Simulation summary

Task: estimate the HSE06 on r2SCAN geometries result for a Ga atom (neighbours O at 1.83, 1.84, 1.85 and 1.90 Å; nearest metal Zn at 2.73 Å; 3.41 Å from the defect) at interstitial H (charge +1; as a hydroxyl; nearest metals Zn at 2.5 Å, Zn at 2.5 Å, Zn at 2.6 Å, Zn at 2.8 Å and Zn at 2.9 Å) in a-GaZnO (Ga:Zn = 1:5) (remark: such values missed their lab check; a learned potential made the glass; includes a lasting rearrangement of the glass).
Answer: quadrupole coupling C_Q of ⁷¹Ga 18.6 MHz and field-gradient asymmetry η 0.44

Task: estimate the ωB97M-V//ωB97X-D3(BJ) result for the product complex for the gas-phase ligand-exchange reaction RhH2Cl + SiH4 → RhH3 + SiH3Cl (singlet) (remark: not checked against measurements).
Answer: enthalpy at 298 K relative to the separated reactants -147.3 kJ/mol

Q: What does r2SCAN+rVV10 give for one Ne atom on free-standing monolayer 1H-MoS2 with two S vacancies, one in each face and as close as they can be (remark: bonds of the sheet break open)?
A: The zero-point correction to the energy relative to the free gas (at the transition state for passing through) is 0.039 eV.

Task: estimate the RPBE//rev-vdW-DF2 result for BH3 adsorbed on Rh(111) precovered with 1.3 hfac per nm² (1.57 nm² cell, hfac: hexafluoroacetylacetonate) (remark: the same calculation in rev-vdW-DF2 missed its lab check on clean surfaces; the clean surface's cell may differ in width).
Answer: change in adsorption energy from the clean surface (positive if weaker) 0.03 eV

Task: estimate the rev-vdW-DF2 result for the reaction of IrF* with H* forming Ir* and HF* on Ir(100) (remark: the saddle is only one stage's, and another may be higher; DFT didn't follow the whole path).
Answer: Ir-F distance in the transition state (breaking bond) 2.12 Å, F-H distance in the transition state (forming bond) 1.25 Å, magnitude of the transition state's imaginary frequency (rigid slab) 995 cm-1, net Bader charge on the adsorbate in the transition state -0.02 e and zero-point correction to the forward barrier -0.06 eV

Task: estimate the HSE06 result for substitutional Pd on the Zn site (PdZn) in OZn (charge 0, spin 1, about Cs symmetry, nucleus: Zn with 4 O at 1.96 to 1.98 Å, 3.16 Å from the atom with the most spin, mean of 2 alike) (remark: the isotropic part lacks core polarization).
Answer: isotropic ⁶⁷Zn hyperfine coupling a -1.76 MHz and axial ⁶⁷Zn hyperfine coupling b (A∥ = a + 2b) -0.33 MHz

Task: estimate the r2SCAN-D4/SMD//B3LYP-D4 with no outer waters result for the aqueous conversion of [Mn(C6H5O2)(H2O)4]⁺ (octahedral, sextet, ligand bound by 1 phenolic O and 1 phenolic OH, protonated at coordinated phenolic O) to [Mn(C6H5O2)(H2O)5]⁺ (octahedral, sextet, ligand bound by 1 phenolic O, protonated at phenolic O) (balanced by liquid water; ligand, in any protonation state: catecholate) (remark: not checked against measurements).
Answer: standard Gibbs energy change at 25 °C 15.7 kJ/mol

Task: estimate the r2SCAN result for a H interstitial next to interstitial O (H_i–O_i) in monoclinic HfO2 (net spin 1 μB at charge +2 and 0 μB at charge +1, in a metastable form at charge +1) (remark: the pair isn't bound at some charges; one vibration describes it poorly; one charge is only metastable; from an extrapolated curve; such barriers missed their lab check, and real ones can be far lower).
Answer: Marcus capture barrier (electron capture at charge +2) 1.82 eV

Task: estimate the HSE06 result for a Si dangling bond (backed by two Si and one Ge, a model of the Pb1 centre) with As in place of the Si near the interface of SiO2 layer on Si0.75Ge0.25(001) strained to match silicon in-plane (1.0 Å into the Si0.75Ge0.25 from interface 1) (remark: one site in one model).
Answer: net spin moment (charge state 0) 0.00 μB, length of the As atom's shortest bond, to Si (charge state 0) 2.358 Å and intrinsic atomic orbital (IAO) charge of the As atom (charge state 0) -0.21 e

Q: What does r2SCAN+rVV10 give for an unsupported (110) slab of rutile TiO2 (space group P42/mnm) containing 4 cation layers (2×1 cell, with 1 × (O replaced by 2 Cl) on each face per 38 Å² cell) (remark: not checked against measurements)?
A: The surface energy (mean of both faces, relative to the crystal and free HCl and H2O at 0 K) is 0.46 J/m², the energy change from the bare film (per O replaced by 2 Cl, taking up HCl and giving off H2O, negative if favorable) is -0.897 eV, the magnitude of the difference between its faces' vacuum levels is 0.00 eV and the change in ionisation energy from the bare film (from the bulk band edge, mean of both faces) is 0.65 eV.

Task: estimate the RPBE-D3//r2SCAN+rVV10 result for MeOH adsorbed on GaN(10-10), with one OH on each top Ga and one H on each top N (coverage 1.01 per nm², intact) (remark: not checked against measurements).
Answer: adsorption energy (negative if bound) -0.63 eV

Q: What does HSE06 give for substitutional F on the O site next to substitutional Ga on the Hf site (FO–GaHf) in ordered Hf0.5Zr0.5O2 (Pc, No. 7) (polar orthorhombic phase, Hf and Zr in alternate (001) planes, charge -1, spin 1/2, on the O site with 2 Hf and 1 Zr at a mean 2.11 Å, about C1 symmetry, nucleus: Zr with 7 O at 2.01 to 2.30 Å, 3.45 Å from the atom with the most spin) (remark: this charge is never the stable one; the isotropic part is numerically unsure by about 3 MHz; the isotropic part lacks core polarization)?
A: The principal ⁹¹Zr hyperfine value (smallest in size) is -1.48 MHz, the principal ⁹¹Zr hyperfine value (middle in size) is -2.49 MHz and the principal ⁹¹Zr hyperfine value (largest in size) is -4.40 MHz.

Task: estimate the r2SCAN-D4/SMD//B3LYP-D4 result for the aqueous cleavage of the Ti-O bond of Ti(OH)3-OSi(OH)3 (a cluster model of a silicate of Ti) by HF (3 further explicit waters, etchant at 1 mol/L, a path on which the metal first binds the new group) (remark: this method missed its lab check; includes the metal's uptake of water; the metal may hold too few waters; forms with a further bridge, which can be much lower, were left out).
Answer: Gibbs energy of the reactant complex relative to the separated reactants (25 °C) -12.8 kJ/mol, Gibbs energy of the first transition state relative to the separated reactants (Ti-F forms, 25 °C) -2.5 kJ/mol, Gibbs energy of the first intermediate relative to the separated reactants (with the bond whole and a new group other than water on the metal, 25 °C) -42.4 kJ/mol, Gibbs energy of the second intermediate relative to the separated reactants (with the bond whole and a new group other than water on the metal, 25 °C) -8.7 kJ/mol and Gibbs energy of the third transition state relative to the separated reactants (Ti-O breaks, 25 °C) 1.5 kJ/mol

Q: What does PBEsol give for a 6-atom Ir cluster on fluorinated α-Al2O3(0001), with 15.3 bridging F per nm² (unreacted with the surface) (remark: the same calculation in r2SCAN+rVV10 missed its lab check; the flat form isn't level)?
A: The energy of the heaped or upright form less the flat-lying form is -0.57 eV.

Task: estimate the PBEsol result for wurtzite-structure AlN containing 16.7 at.% beryllium and 16.7 at.% tin relative to total cations (stress-free, one quasi-random Al32Be8Sn8N48 cell, uniform polarization reversal through the layered hexagonal structure) (remark: the same calculation in r2SCAN+rVV10 missed its lab check; real films switch at far lower fields).
Answer: intrinsic coercive field from the path's steepest slope (forward) 26.2 MV/cm and intrinsic coercive field from the path's steepest slope (backward) 25.2 MV/cm

Task: estimate the r2SCAN-D4//ωB97X-D3(BJ) result for an intermediate of the gas-phase ligand exchange IrHF5 + AlH3 → IrH2F4 + AlH2F (quartet, whose only reacting bonds are the old Ir-F and the new Al-F) (remark: not checked against measurements; strong spin-orbit coupling is left out).
Answer: enthalpy at 298 K relative to the separated reactants -230.9 kJ/mol

Q: What does r2SCAN+rVV10 give for a bilayer of GaSe-type GaInS2 (S-Ga-In-S from the bottom) on HfSe2 with its upper layer shifted 7/12 of the cell's long diagonal from AbC CaaC stacking (sites lettered from the bottom, anions in capitals, strained to a common lattice, AbC AbbA is at 1/3) (remark: not checked against measurements)?
A: The energy relative to AbC AbbA stacking is 19.61 meV per unit cell, the interlayer spacing between the facing atomic planes is 3.257 Å and the electrostatic potential step (vacuum above minus below) is -380.9 mV.

Q: What does r2SCAN with HSE06 band edges give for substitutional Bi on the As site (BiAs) in cubic AsB (F-43m, No. 216)?
A: The only stable charge is 0.00 e.

Task: estimate the r2SCAN result for C on O's site next to F on O's site in alpha-quartz SiO2 (P3221) (net spin 1 μB at charge +2 and 0 μB at charge +1, in a metastable form at charge +1) (remark: one charge is never the lowest (negative U); a lower electronic state was found; the pair isn't bound at some charges).
Answer: mass-weighted displacement ΔQ between the charge states (+2/+1) 7.95 amu^½ Å and largest displacement of an atom between the charge states (+2/+1) 1.03 Å

Task: estimate the r2SCAN+rVV10 result for the etch step (*Ge)SiCl3 + *Si-Cl → *Ge-*Si + SiCl4(g), where the two that stay were already bonded before the step (SiCl4 leaving, with a neighbour's Cl; once the site has reacted with 2 Cl2; Ge in place of two of the site's Si neighbours) on Si(100)-(2×1):Cl with one Cl on each dimer atom (1.18 nm² cell) (remark: this method missed its lab check on desorption; a better way to the gas may need less; includes the strain of a crowded layer).
Answer: desorption energy of the gaseous product -0.01 eV

Task: estimate the r2SCAN result for an O atom (bonded to 3 In and 1 Ga; 3.32 Å from the defect) at an O vacancy holding one H (charge -1; as H on metal; the missing O was bonded to 1 In and 2 Ga; nearest metals Ga at 1.7 Å, In at 2.0 Å, Ga at 3.0 Å, Ga at 3.5 Å and Ga at 3.5 Å) in a-InGaO (In:Ga = 1:1) (remark: not checked against measurements; a learned potential made the glass; it may ionize in a larger cell; metals trap two of the electrons, and in HSE06 such forms are almost never as stable as charge +1; includes a lasting rearrangement of the glass; without the cell's charged background, about 0.2 eV higher per unit of positive charge; with the core hole its sign may differ).
Answer: initial-state O 1s binding-energy shift (relative to its element's mean in the defect-free film) 0.35 eV and initial-state O 1s binding-energy shift (relative to the same atom without the defect) 0.09 eV

Q: What does rev-vdW-DF2//r2SCAN+rVV10 give for the reaction CuCl2(NH3)2* + 2 H* (on O) → Cu vacancy holding 2 H + CuCl2(NH3)2(g) at a top Cu atom (originally bonded to 3 O) on clean CuO(111) slab (1.39 nm² cell) (remark: not checked against measurements; a state may be metastable; an electron also moves, which the equation doesn't show; another spin state is close in energy; its electronic state is in doubt; r2SCAN+rVV10 distorts this crystal's cell)?
A: The desorption energy of the etch product is 2.38 eV.

Task: estimate the HSE06 result for a substitutional Pt impurity (PtC) in C (Fd-3m, No. 227) (charge -2, spin 1, about C3v symmetry, nucleus: C with 4 C at 1.48 to 1.56 Å and 1 Pt at 2.52 Å, 2.52 Å from the atom with the most spin, mean of 3 alike) (remark: the ground state is unsure).
Answer: isotropic ¹³C hyperfine coupling a 7.25 MHz, axial ¹³C hyperfine coupling b (A∥ = a + 2b) 0.58 MHz, net spin on the atom (in its Voronoi cell) 0.021 electrons, net s spin on the atom (in its PAW sphere) 0.002 electrons and net p spin on the atom (in its PAW sphere) 0.002 electrons

Task: estimate the HSE06-D3(BJ)//r2SCAN+rVV10 result for the etch step (*Ge)2GeBr2 + H2O(g) → (*Ge)GeBr2(OH) + *GeH (H2O breaking the Ge-Ge back bond; once the site has reacted with 1 Br2) on Br-terminated Ge(100)-(2×1) (one Br per dimer atom) (1.28 nm² cell) (remark: includes the strain of a crowded layer; its k-points omit Γ, so the gap may be too wide; one ligand starts as a bridge to another atom; other bonds change too).
Answer: computed gap of the thin slab with its surface states (with the products adsorbed) 1.70 eV

Q: What does r2SCAN ΔSCF on HSE06 geometries give for a Si atom (bonded to 2 Si at 2.35 to 2.59 Å and 2 Ge at 2.38 to 2.49 Å; 2.1 Å from the defect's centre; 3.5 Å into the Si0.5Ge0.5 from the interface) at a Ge vacancy (charge -2; 2.1 Å into the Si0.5Ge0.5 from the interface) in a stack of pseudomorphic Si0.5Ge0.5 on Si(001) (remark: atoms' shifts narrowly missed their lab check; one small model of the interface; the frozen core made Si's shifts 12% too large in test molecules)?
A: The core-level Si 2p binding-energy shift (relative to the mean line inside the Si0.5Ge0.5 without the defect) is -0.66 eV.

Task: estimate the r2SCAN result for an O atom (bonded to 2 In and 1 Ga; to 3 In and 1 Ga without the defect; 2.62 Å from the defect) at an O vacancy (charge 0; the missing O was bonded to 3 In and 1 Ga; nearest metals In at 1.5 Å, In at 2.4 Å, Ga at 2.5 Å, In at 2.6 Å and In at 2.8 Å) in a-InGaO (In:Ga = 3:1) (remark: such values missed their lab check; a learned potential made the glass; it may ionize in a larger cell; includes a lasting rearrangement of the glass; the sign means little, as η is near 1).
Answer: quadrupole coupling C_Q of ¹⁷O -3.13 MHz and field-gradient asymmetry η 0.97

Task: estimate the RPBE on r2SCAN geometries result for the recoil ejection of Cl from the surface of initially clean Mo(110) surface with Cl at a coverage of 10.7 × 10¹⁴ cm⁻² (kick along the outward normal to the Cl atom, which has 1 Cl-Mo bond to the surface and is outermost, 0.84 nm² cell at 0 K) (remark: the same calculation in r2SCAN missed its lab check on differences between elements' cohesive energies).
Answer: frozen-atom removal energy (to take neutral Cl far away with every atom frozen) 2.81 eV

Task: estimate the DD-PBE0 on r2SCAN geometries result for vanadium interstitial in amorphous Si3N4 (charge +2, Fermi level at mid-gap, mean over cells' lowest sites) (remark: not checked against measurements; a learned potential made the glass; the guest binds to a flaw of the glass in some cells).
Answer: solution energy (against a free V atom) -3.77 eV

Q: What does r2SCAN-D4/SMD//B3LYP-D4 give for the aqueous cleavage of the Si-Si bond of Si(NH2)3-SiH3 (a cluster model of silicon-rich nitride) by OH⁻ (3 further explicit waters, etchant at 1 mol/L, associative path) (remark: this method missed its lab check; the change with temperature is unreliable)?
A: The log10 of the Eyring rate per bond in s⁻¹ (80 °C, 1 mol/L of etchant) is 3.0.

Task: estimate the HSE06 result for the V_N + 2F defect close to the Si2N2O/Si(001) interface (0.2 Å into the Si from interface 1) (remark: one site in one model; the defect moves or rebonds away from this site; not checked against measurements).
Answer: binding energy (positive if bound) relative to 2 free F atoms (charge +1 before and after) 10.60 eV, binding energy (positive if bound) relative to 2 free F atoms (Fermi level at the VBM of Si) 10.75 eV and binding energy (positive if bound) relative to 2 free F atoms (Fermi level at mid-gap of Si) 10.60 eV

Task: estimate the transition-state theory on rev-vdW-DF2//r2SCAN+rVV10 result for the reaction Cl* + AlMe2* → AlMe2Cl (ligand's removal by a reducing agent's fragment; following AlMe2Cl → AlMe2* + Cl*; the grafted Al is bonded to four W of the surface) on bare W(110) (1.13 nm² cell) (remark: not checked against measurements; the products lie above the transition state; the starting surface has a lower form).
Answer: log10 of the rate constant of crossing the barrier in s⁻¹ (100 °C) 7.2, log10 of the rate constant of crossing the barrier in s⁻¹ (200 °C) 8.2, log10 of the rate constant of crossing the barrier in s⁻¹ (300 °C) 9.0 and log10 of the rate constant of crossing the barrier in s⁻¹ (400 °C) 9.4

Q: What does HISS give for Cl on O's site in amorphous InGaZnO4 (cooled at 270 K/ps) (at an O site originally bonded to Zn at 1.87 Å, Zn at 1.98 Å, In at 2.08 Å, In at 2.22 Å, Fermi level at the conduction band minimum, against ½Cl2 and ½O2) (remark: a learned potential made the glass; not checked against measurements; one site in one model; includes a lasting rearrangement of the glass)?
A: The formation energy (charge +1) is 1.58 eV.